## hexagonal HfB₂ (P6/mmm), AlB₂-type crystal, [21̄1̄0] tensile test, cell otherwise free to relax
r2SCAN results
remark: past the first instability in r2SCAN
true tensile stress (at 27.5% tensile strain): 62.7 GPa
true tensile stress (at 30% tensile strain): 61.9 GPa
true tensile stress (at 32.5% tensile strain): 60.2 GPa

## cubic HfC (Fm3̄m), tensile axis ∥ [111], all other σ_ij = 0
PBEsol results
remark: past the first instability in r2SCAN
true tensile stress (at 17.5% tensile strain): 62.8 GPa
true tensile stress (at 20% tensile strain): 68.4 GPa
true tensile stress (at 22.5% tensile strain): 73.0 GPa
true tensile stress (at 25% tensile strain): 76.8 GPa
true tensile stress (at 27.5% tensile strain): 79.9 GPa
true tensile stress (at 30% tensile strain): 82.1 GPa

## tetragonal Sn (I4₁/amd), β-Sn-type lattice, uniaxial tension in the [110] direction, transverse and shear stresses relaxed
r2SCAN results
true tensile stress (at 15% tensile strain): 5.19 GPa

## hexagonal V₂AlC (P6₃/mmc), MAX-phase structure under uniaxial tensile stress along [101̄0], lateral and shear stresses relaxed to zero
r2SCAN results
true tensile stress (at 30% tensile strain): 31.4 GPa
true tensile stress (at 32.5% tensile strain): 30.7 GPa

## cubic BaSnO₃ (Pm3̄m), cubic perovskite, [100] uniaxial-stress tensile loading, transverse and shear stresses relaxed
RPBE results
true tensile stress (at 1% tensile strain): 1.82 GPa
true tensile stress (at 2.5% tensile strain): 4.21 GPa
true tensile stress (at 5% tensile strain): 7.44 GPa

## cubic Ru (Fm3̄m), constant hydrostatic P = 4 GPa, tension ∥ [100], other σ_ij relaxed, σ and ε referenced to the state under P alone
r2SCAN results
true tensile stress (at 1% tensile strain): 3.47 GPa
true tensile stress (at 2.5% tensile strain): 8.43 GPa
true tensile stress (at 5% tensile strain): 17.1 GPa

## cubic CoAl (Pm3̄m), under uniaxial strain perpendicular to (100), in-plane lattice parameters fixed
RPBE results
true tensile stress (at 1.2% tensile strain): 2.96 GPa
true tensile stress (at 3% tensile strain): 6.70 GPa
true tensile stress (at 6% tensile strain): 11.8 GPa
true tensile stress (at 9% tensile strain): 16.0 GPa
true tensile stress (at 12% tensile strain): 19.4 GPa
true tensile stress (at 15% tensile strain): 22.0 GPa

## ZrN (Fm-3m), under a constant hydrostatic tension of 2 GPa, in tension along [111], other stresses relaxed, stress and strain counted from the hydrostatic state
r2SCAN results
remark: past the first instability in r2SCAN
true tensile stress (at 35% tensile strain): 86.9 GPa
true tensile stress (at 37.5% tensile strain): 89.2 GPa
true tensile stress (at 40% tensile strain): 90.4 GPa
true tensile stress (at 42.5% tensile strain): 91.1 GPa
true tensile stress (at 45% tensile strain): 90.7 GPa
true tensile stress (at 47.5% tensile strain): 89.3 GPa

## tetragonal TiO₂ (P4₂/mnm), rutile type, tensile loading in the [001] direction, transverse and shear stresses relaxed
PBEsol results
remark: past the first instability in r2SCAN
true tensile stress (at 30% tensile strain): 49.7 GPa
true tensile stress (at 32.5% tensile strain): 50.4 GPa
true tensile stress (at 35% tensile strain): 50.8 GPa
true tensile stress (at 37.5% tensile strain): 50.8 GPa
true tensile stress (at 40% tensile strain): 50.6 GPa
true tensile stress (at 42.5% tensile strain): 50.0 GPa

## W (Im3̄m), ordered alloy with As on 1 of 16 W sites, neutral W₁₅As supercell, space group Pm-3m, uniaxial tension along [100], transverse stresses relaxed
PBEsol results
true tensile stress (at 15% tensile strain): 23.2 GPa
true tensile stress (at 17.5% tensile strain): 20.8 GPa

## hexagonal TiSi₂ (P6₂22), C40 structure, uniaxial tension along [0001], all other stress components relaxed
PBEsol results
remark: past the first instability in r2SCAN
true tensile stress (at 12.5% tensile strain): 32.1 GPa
true tensile stress (at 15% tensile strain): 34.5 GPa
true tensile stress (at 17.5% tensile strain): 35.9 GPa
true tensile stress (at 20% tensile strain): 36.2 GPa
true tensile stress (at 22.5% tensile strain): 35.7 GPa
true tensile stress (at 25% tensile strain): 34.1 GPa

## AlN (P63mc), ordered alloy with Y on 1 of 4 Al sites, wurtzite structure, neutral Al3YN4 cell of symmetry P3m1, Y fills whole (0001) planes, in tension along [0001], other stresses relaxed
RPBE results
remark: the cell distorts with no load, and only one orientation of that was followed; a plane has slipped, so the cell is no longer wurtzite
true tensile stress (at 1% tensile strain): 3.09 GPa
true tensile stress (at 2.5% tensile strain): 7.67 GPa
true tensile stress (at 5% tensile strain): 14.8 GPa
true tensile stress (at 7.5% tensile strain): 20.9 GPa
true tensile stress (at 10% tensile strain): 25.3 GPa

## cubic CoFe (Pm3̄m), tensile axis ∥ [111], all other σ_ij = 0
RPBE results
true tensile stress (at 15% tensile strain): 22.6 GPa
true tensile stress (at 17.5% tensile strain): 23.8 GPa

## hexagonal Ti₂AlN (P6₃/mmc), MAX-phase structure under uniaxial tensile stress along [101̄0], lateral and shear stresses relaxed to zero
PBEsol results
true tensile stress (at 15% tensile strain): 24.3 GPa
true tensile stress (at 17.5% tensile strain): 25.4 GPa
true tensile stress (at 20% tensile strain): 26.1 GPa
true tensile stress (at 22.5% tensile strain): 26.2 GPa
true tensile stress (at 25% tensile strain): 26.2 GPa
true tensile stress (at 27.5% tensile strain): 26.2 GPa

## cubic PtAl₂ (Fm3̄m), CaF2 structure, [111] tensile test at a constant negative hydrostatic pressure of magnitude 2 GPa, other stresses relaxed, stress and strain zeroed at that pressure
RPBE results
remark: past the first instability in r2SCAN
true tensile stress (at 17.5% tensile strain): 12.1 GPa
true tensile stress (at 20% tensile strain): 12.6 GPa
true tensile stress (at 22.5% tensile strain): 13.0 GPa
true tensile stress (at 25% tensile strain): 13.3 GPa
true tensile stress (at 27.5% tensile strain): 13.6 GPa
true tensile stress (at 30% tensile strain): 13.5 GPa

## BaZrO3 (Pm-3m), cubic perovskite structure, in tension along [111], other stresses relaxed
r2SCAN results
remark: past the first instability in r2SCAN
true tensile stress (at 22.5% tensile strain): 37.8 GPa
true tensile stress (at 25% tensile strain): 40.6 GPa
true tensile stress (at 27.5% tensile strain): 43.2 GPa
true tensile stress (at 30% tensile strain): 45.5 GPa
true tensile stress (at 32.5% tensile strain): 47.6 GPa
true tensile stress (at 35% tensile strain): 49.4 GPa

## ZnO (P63mc), wurtzite structure, under a constant hydrostatic pressure of 4 GPa, in tension along [2-1-10], other stresses relaxed, stress and strain counted from the hydrostatic state
r2SCAN results
true tensile stress (at 15% tensile strain): 12.7 GPa
true tensile stress (at 15.4% tensile strain): 12.8 GPa
true tensile stress (at 15.8% tensile strain): 12.9 GPa
true tensile stress (at 17.5% tensile strain): 12.5 GPa

## BAs (F-43m), under a constant hydrostatic pressure of 8 GPa, in tension along [100], other stresses relaxed, stress and strain counted from the hydrostatic state
r2SCAN results
true tensile stress (at 1% tensile strain): 2.86 GPa
true tensile stress (at 2.5% tensile strain): 7.18 GPa
true tensile stress (at 5% tensile strain): 14.4 GPa
true tensile stress (at 7.5% tensile strain): 21.5 GPa
true tensile stress (at 10% tensile strain): 28.3 GPa
true tensile stress (at 12.5% tensile strain): 34.9 GPa

## cubic BeSe (F4̄3m), tensile axis ∥ [110], all other σ_ij = 0
r2SCAN results
true tensile stress (at 1% tensile strain): 1.38 GPa
true tensile stress (at 2.5% tensile strain): 3.31 GPa
true tensile stress (at 5% tensile strain): 6.13 GPa
true tensile stress (at 7.5% tensile strain): 8.54 GPa
true tensile stress (at 10% tensile strain): 10.5 GPa
true tensile stress (at 12.5% tensile strain): 12.2 GPa

## hexagonal Be (P6₃/mmc), tensile axis ∥ [101̄0], all other σ_ij = 0
RPBE results
true tensile stress (at 15% tensile strain): 27.8 GPa
true tensile stress (at 17.5% tensile strain): 28.7 GPa
true tensile stress (at 20% tensile strain): 28.8 GPa
true tensile stress (at 22.5% tensile strain): 28.6 GPa
true tensile stress (at 25% tensile strain): 27.9 GPa

## Co (P63/mmc), in uniaxial strain normal to (11-20), lateral lattice held
RPBE results
remark: past the first instability in PBEsol
true tensile stress (at 42% tensile strain): 27.3 GPa
true tensile stress (at 45% tensile strain): 27.3 GPa
true tensile stress (at 48% tensile strain): 27.1 GPa
true tensile stress (at 51% tensile strain): 26.8 GPa
true tensile stress (at 54% tensile strain): 26.9 GPa
true tensile stress (at 57% tensile strain): 27.1 GPa